| formula | space group | system | functional | remark | result |
|---|---|---|---|---|---|
| WTe2 | - | 2D slab, parallel-stacked bilayer, Te on top of Te | DFT-LDA | - | conduction band minimum below the vacuum level 3.9 eV |
| trigonal BaMg2Bi2 | P-3m1 | - | GGA-PBEsol | doubtful: it includes the strain energy of another functional's geometry | ΔEf -0.6 eV/atom |
| orthorhombic Ir2Pd3 | Immm | - | GGA-PBE | - | density of electronic states g(E) within roughly 0.4 eV on either side of the Fermi level 1.363 states/eV per atom |
| InS | - | sheet, two layers, parallel, S over S | PBE+D3 | - | IP 6.2 eV |
| GaNiZn2Sb2 | P-4m2 | 1 + 1 superlattice | GGA-PBEsol | - | density of electronic states g(E) within roughly 0.4 eV on either side of the Fermi level 0.396 states/eV per atom |
| monoclinic SrMgZnN2 | P2/m | (1,1) superlattice | PET-OMat-S (machine-learned potential) | - | Hill-averaged shear modulus GH 70.27 GPa; Hill Young's modulus EH 170.7 GPa; VRH Poisson's ratio 0.215; longitudinal sound speed in the polycrystalline material 6.357 km s⁻¹; S-wave velocity of the polycrystalline material 3.831 km s⁻¹; Debye temperature derived from elastic moduli 520.3 K |
| LaSiGe | P2/c | 2 + 2 superlattice | GGA-PBE | - | mean atomic volume 23 A^3/atom |
| trigonal Ru4CuNi | P-3m1 | (1,1) superlattice | DFT-LDA | - | density of electronic states g(E) within roughly 0.4 eV on either side of the Fermi level 1.163 states/eV per atom |
| monoclinic HfCl4 | P2/c | - | HSE06@PBE | - | calculated VBM–CBM gap 5.4 eV |
| GaAlNAs | P3m1 | - | WC | - | ΔEf -0.3 eV/atom |
| monoclinic InGa3As2SbP | Pm | (2,2) superlattice | GGA-PBE | doubtful: it includes the strain energy of another functional's geometry | ΔEf -0.2 eV/atom |
| orthorhombic ordered Ta0.5Nb0.5W2 | Cmmm | (1,1) superlattice | r2SCAN meta-GGA | - | mean atomic volume 17 A^3/atom |
| hexagonal TaNbCN | P-6m2 | (4,4) superlattice | PET-MAD-S 1.6 (machine-learned potential) | - | mean atomic volume 11 A^3/atom |
| Mg2CdAsP | Pmm2 | 1 + 1 superlattice | GGA-PBEsol | - | density 4.361 g/cm3; ⟨dNN⟩ 2.637 angstrom; a 3.799 angstrom; b lattice parameter 3.874 angstrom; length of lattice vector c 6.905 angstrom; mean nearest-neighbour (NN) distance of arsenic for a coordination number of 7 2.747 angstrom |
| trigonal MoTaSe2S2 | P3m1 | (4,4) superlattice | rev-vdW-DF2 | - | calculated VBM–CBM gap 0.0 eV |
| orthorhombic Ti2PdPtGeSi | Pmm2 | (1,1) superlattice | PET-MAD-S 1.6+D3(BJ) (machine-learned potential) | - | ΔEf -0.8 eV/atom |
| cubic Laves phase YNi2 | - | - | revPBE | - | density of electronic states g(E) within roughly 0.4 eV on either side of the Fermi level 0.662 states/eV per atom |
| tetragonal In4P2SbAs | P-4m2 | (1,1) superlattice | GGA-PBE | - | bulk modulus 49 GPa |
| tetragonal ordered Sn0.75Si0.25 | P-4m2 | - | GGA-PBE | doubtful: it includes the strain energy of another functional's geometry | ΔEf 0.1 eV/atom |
| orthorhombic ZrSnSe2S2 | Cmm2 | (2,2) superlattice | GGA-PBEsol | - | density of electronic states g(E) within roughly 0.4 eV on either side of the Fermi level 0.216 states/eV per atom |
| hexagonal ScInGa2O6 | P-6m2 | (2,2) superlattice | WC | - | mean atomic volume 11 A^3/atom |
| monoclinic MgZnCd2O4 | Pm | (2,2) superlattice | GGA-PBE | - | conduction-band effective mass 0.13 m0 |
| Zn2PI | - | 2D slab, 2L, θ = 180°, I atop I | PET-MAD-S 1.6+D3(BJ) (machine-learned potential) | - | binding energy per unit area between the two layers 0.310 J m-2 |
| orthorhombic LaYRh2As2 | Pmm2 | (2,2) superlattice | r2SCAN meta-GGA | - | ΔEf -1.3 eV/atom |